compound, symmetry, method, remark, enthalpy of mixing ΔH_mix from the Pnma end members Sc₂O₃ and In₂O₃ [meV per atom]
ScInO₃ (scandium indium oxide), Pmn2₁, vdW-DF2, doubtful: the cell and its end members may not have kept one structure, 27.47